Computed values

## LiPtGa₂ (Fm3̄m, #225)
anisotropic Eliashberg theory in PBEsol results
superconducting temperature by anisotropic Eliashberg theory: 0.4 K

## Ra₂PbF₆ (Fmm2, #42)
r²SCAN results
volume: 21 Å³/atom

## YAg₂Hg (Pmmn, #59)
r2SCAN+rVV10 results
spin polarisation of the current, negative for the minority spin: 0.0 %
root-mean-square Fermi velocity: 5.34 10⁵ m/s
lowest plasma frequency of any direction: 3.64 eV
resistivity times mean free path: 15.4 10⁻¹⁶ Ω m²
resistivity times mean free path, along the best axis: 11.7 10⁻¹⁶ Ω m²
resistivity times mean free path, along the worst axis: 20.2 10⁻¹⁶ Ω m²

## K₃NbO(HF₂)F₅ (C2/c, #15)
r²SCAN results
magnetic moment: 0.0 μB/atom